Task: estimate the r2SCAN+rVV10 result for ordered Ga<sub>0.5</sub>Al<sub>0.5</sub>Sb [R3m, No. 160] (600 K).
Answer: frequency at 50% cumulative lattice thermal conductivity 38 cm-1 and frequency at 90% cumulative lattice thermal conductivity 85 cm-1